First-principles data

Task: estimate the BEEF-vdW result for W₃Ta₇ (C2/m, #12).
Answer: average DOS within approximately ±0.2 eV of the Fermi level 1.004 states/eV per atom

Q: What does TASK give for TaIr₃Al₂ (P4/mmm, #123) (P = 20 GPa)?
A: The average DOS within approximately ±0.2 eV of the Fermi level is 0.224 states/eV per atom.

Task: estimate the WC result for TiCo₇ (P6̄m2, #187) (under biaxial strain of +1.5% in the (0001) plane) (remark: doubtful).
Answer: average DOS within approximately ±0.2 eV of the Fermi level 1.079 states/eV per atom, spin polarization P close to the Fermi level -58.29 % and maximum site-projected spin moment 1.504 μB

Task: estimate the DFT (LDA) result for indium(I) selenide (In₂Se) (Fmm2, #42).
Answer: average DOS within approximately ±0.2 eV of the Fermi level 0.336 states/eV per atom and mean Fermi velocity ⟨v_F⟩ 7.091 10⁵ m/s

Q: What does v2-sregTM give for rutile-type iridium dioxide (under +4.5% shear between [110] and [001])?
A: The average DOS within approximately ±0.2 eV of the Fermi level is 0.490 states/eV per atom.

Q: What does vdW-DF-C09 give for In₃GaAs₄ (I4/mmm, #139)?
A: The average DOS within approximately ±0.2 eV of the Fermi level is 0.558 states/eV per atom.

Task: estimate the DFT (r2SCAN) result for Ti₃Ga₄ (Immm, #71) (lattice parameters set to Zr₃Ga₄ values).
Answer: average DOS within approximately ±0.2 eV of the Fermi level 0.646 states/eV per atom

Q: What does DFT (PBEsol) give for SrPt₄Sn (F4̄3m, #216)?
A: The average DOS within approximately ±0.2 eV of the Fermi level is 0.581 states/eV per atom, the G_VRH is 24.65 GPa, the Young's modulus (Voigt–Reuss–Hill average) is 70.29 GPa, the C11 is 214.8 GPa, the C12 is 129.1 GPa and the C44 is 16.73 GPa.